Q: What does r2SCAN meta-GGA give for LaCmV2O8 [I-4m2, tetragonal]?
A: The electron density-of-states effective mass is 0.73 m0, the effective density of states for electrons at room temperature is 1.6e+19 cm⁻³, the E(next same-spin CB) − E(lowest CB) is 0.58 eV, the exchange splitting between the conduction band minima of the two spin channels is 0.10 eV, the mh* is 7.4 m0 and the mh* (DOS) is 6.1 m0.

Task: estimate the r2SCAN+rVV10 result for K2Na(CO3)(HCO3)·2H2O [Pnma, orthorhombic].
Answer: K 3p electron count per atom (filled states) 6.0, occupied K 3p band center relative to the valence band maximum -11.53 eV, H 1s electron count per atom (filled states) 0.4, occupied H 1s band center relative to the valence band maximum -7.27 eV, C 2p electron count per atom (filled states) 1.4 and occupied C 2p band center relative to the valence band maximum -5.71 eV

Task: estimate the HSE06 hybrid DFT result for GdGeKS4 [P21, monoclinic].
Answer: calculated smallest direct gap 3.52 eV

Task: estimate the r2SCAN meta-GGA result for InO4Sb [Cmmm, orthorhombic].
Answer: hole eff. mass (a direction) 1.2 m0, c-axis hole mass mh,c 2.0 m0 and effective mass of holes in the b direction 2.3 m0